Calculations on La9Al3N2 (#164) with r²SCAN yield an electric field gradient (EFG) V_zz at nitrogen nuclei of 0.00 ×10²¹ V/m². With r²SCAN, we obtain for Ta3W2Mo3 (Pmmm) a density of states at the Fermi level of 0.46 per eV per atom.